Calculated properties

According to PBEsol, the (110) facet of cubic RhZn (No. 221) (film 18.9 angstroms in thickness) has a surface energy of 2.0 J/m2.
At the PET-OMat-S (machine-learned potential) level, the (010) facet of monoclinic MgSc₅Se₆ (No. 12) (film 17.2 angstroms in thickness) shows a surface energy of 0.7 J/m2.
According to r2SCAN+rVV10, the (100) facet of tetragonal Nb₂RuSi₂ (No. 127) (film 9.1 angstroms in thickness) has a surface energy of 3.0 J/m2.
According to LDA, the (010) surface of Hf2WTiO8 (Imm2) (10.1 Å film) (remark: doubtful: it includes the strain energy of another functional's geometry) has a surface energy of 1.0 J/m2.